At the r²SCAN+SOC level, MgCuK2Br5 [Cmc21] shows a VB spin splitting of 20 meV, a coefficient α of the SOC-induced valence-band spin splitting of 0.24 eV Å and a spin splitting Δ_CB of 0.00 meV. According to r²SCAN+SOC, Pb2LiIO6 [C2/m] has a VB spin splitting of 0.00 meV, a coefficient α of the SOC-induced valence-band spin splitting of 0.00 eV Å, a spin splitting Δ_CB of 0.00 meV and a SOC-induced spin-splitting parameter α (conduction band) of 0.00 eV Å. According to r²SCAN+SOC, BaLi2SiO4 [P63cm] has a VB spin splitting of 0.00 meV and a spin splitting Δ_CB of 0.00 meV. According to r²SCAN+SOC, AlIn5Cl8 [F-43m] has a VB spin splitting of 10 meV, a conduction-band split-off energy of 0.053 eV and a spin splitting Δ_CB of 0.00 meV. According to r²SCAN+SOC, Na5P3O10 [C2/c] has a VB spin splitting of 0.00 meV, a coefficient α of the SOC-induced valence-band spin splitting of 0.00 eV Å, a spin splitting Δ_CB of 0.00 meV and a SOC-induced spin-splitting parameter α (conduction band) of 0.00 eV Å. According to r²SCAN+SOC, GeO [I4/m] has a VB spin splitting of 0.00 meV, a coefficient α of the SOC-induced valence-band spin splitting of 0.00 eV Å, a spin splitting Δ_CB of 0.00 meV and a SOC-induced spin-splitting parameter α (conduction band) of 0.00 eV Å. At the r²SCAN+SOC level, SrP8N14 [Cmcm] shows a VB spin splitting of 0.00 meV, a coefficient α of the SOC-induced valence-band spin splitting of 0.00 eV Å, a spin splitting Δ_CB of 0.00 meV and a SOC-induced spin-splitting parameter α (conduction band) of 0.00 eV Å. According to r²SCAN+SOC, C16H24CaN6O10S4 [P-1] has a VB spin splitting of 0.00 meV, a coefficient α of the SOC-induced valence-band spin splitting of 0.00 eV Å, a spin splitting Δ_CB of 0.00 meV and a SOC-induced spin-splitting parameter α (conduction band) of 0.00 eV Å. At the r²SCAN+SOC level, C10H18N8S2 [C2/c] shows a VB spin splitting of 0.00 meV, a coefficient α of the SOC-induced valence-band spin splitting of 0.00 eV Å, a spin splitting Δ_CB of 0.00 meV and a SOC-induced spin-splitting parameter α (conduction band) of 0.00 eV Å. At the r²SCAN+SOC level, Cs2SrH2F2 [I4/mmm] shows a VB spin splitting of 0.00 meV, a coefficient α of the SOC-induced valence-band spin splitting of 0.00 eV Å, a spin splitting Δ_CB of 0.00 meV and a SOC-induced spin-splitting parameter α (conduction band) of 0.00 eV Å. At the r²SCAN+SOC level, BaAgRb2Cl5 [Cmc21] shows a VB spin splitting of 0.00 meV, a coefficient α of the SOC-induced valence-band spin splitting of 0.12 eV Å and a spin splitting Δ_CB of 0.00 meV. According to r²SCAN+SOC, CdKAs [P4/nmm] has a VB spin splitting of 0.00 meV, a coefficient α of the SOC-induced valence-band spin splitting of 0.00 eV Å, a spin splitting Δ_CB of 0.00 meV and a SOC-induced spin-splitting parameter α (conduction band) of 0.00 eV Å. At the r²SCAN+SOC level, AgLa3GeTe7 [P63] shows a VB spin splitting of 10 meV, a coefficient α of the SOC-induced valence-band spin splitting of 0.23 eV Å and a spin splitting Δ_CB of 15 meV. According to r²SCAN+SOC, PtCaP2O7 [Imma] has a VB spin splitting of 0.00 meV, a coefficient α of the SOC-induced valence-band spin splitting of 0.00 eV Å, a spin splitting Δ_CB of 0.00 meV and a SOC-induced spin-splitting parameter α (conduction band) of 0.00 eV Å. At the r²SCAN+SOC level, RbAu4TlP2 [I-4] shows a VB spin splitting of 58 meV, a coefficient α of the SOC-induced valence-band spin splitting of 0.31 eV Å and a spin splitting Δ_CB of 270 meV. At the r²SCAN+SOC level, AgNaK2F4 [P2/m] shows a VB spin splitting of 0.00 meV, a coefficient α of the SOC-induced valence-band spin splitting of 0.00 eV Å, a spin splitting Δ_CB of 0.00 meV and a SOC-induced spin-splitting parameter α (conduction band) of 0.00 eV Å. According to r²SCAN+SOC, LiRb2PBr6 [Fm-3m] has a VB spin splitting of 0.00 meV, a coefficient α of the SOC-induced valence-band spin splitting of 0.00 eV Å, a spin splitting Δ_CB of 0.00 meV and a SOC-induced spin-splitting parameter α (conduction band) of 0.00 eV Å. According to r²SCAN+SOC, CeBa3S7 [Imm2] has a VB spin splitting of 0.00 meV and a spin splitting Δ_CB of 88 meV. According to r²SCAN+SOC, GaInCu2S4 [I-42m] has a VB spin splitting of 0.00 meV, a coefficient α of the SOC-induced valence-band spin splitting of 0.09 eV Å, a spin splitting Δ_CB of 0.00 meV and a SOC-induced spin-splitting parameter α (conduction band) of 0.14 eV Å. At the r²SCAN+SOC level, Ca2Mg(AsO4)2·2H2O [P21/c] shows a VB spin splitting of 0.00 meV, a coefficient α of the SOC-induced valence-band spin splitting of 0.00 eV Å, a spin splitting Δ_CB of 0.00 meV and a SOC-induced spin-splitting parameter α (conduction band) of 0.00 eV Å. At the r²SCAN+SOC level, TiTlSbO4 [P21/m] shows a VB spin splitting of 0.00 meV, a coefficient α of the SOC-induced valence-band spin splitting of 0.00 eV Å, a spin splitting Δ_CB of 0.00 meV and a SOC-induced spin-splitting parameter α (conduction band) of 0.00 eV Å. At the r²SCAN+SOC level, KZr2As3O12 [R-3c] shows a VB spin splitting of 0.00 meV, a coefficient α of the SOC-induced valence-band spin splitting of 0.00 eV Å, a spin splitting Δ_CB of 0.00 meV and a SOC-induced spin-splitting parameter α (conduction band) of 0.00 eV Å. At the r²SCAN+SOC level, K2NaGaBr4 [P2/m] shows a VB spin splitting of 0.00 meV, a coefficient α of the SOC-induced valence-band spin splitting of 0.00 eV Å, a spin splitting Δ_CB of 0.00 meV and a SOC-induced spin-splitting parameter α (conduction band) of 0.00 eV Å. According to r²SCAN+SOC, CdP2 [Pna21] has a VB spin splitting of 0.00 meV and a spin splitting Δ_CB of 10 meV.